Formula  Space group  Theory  Remark  ω_max(Γ) [cm-1]
ScNiSn  Pnma, #62  r²SCAN  without LO-TO splitting  250